According to r²SCAN, an O vacancy with added H near the interface of amorphous La2O3 on amorphous SiO2 (1.8 Å into the amorphous La2O3 from interface 1) (remark: one site in one model; the glass itself may hold the carrier; the same calculation in HSE06 missed its lab check) has a transition level above valence band of amorphous La2O3 (+1/0) of 3.37 eV.